Computed values

With r²SCAN, we obtain for CrTiLi2Se4 (space group P2/m) an avg. distance from Li to its 6 NNs of 2.735 angstrom.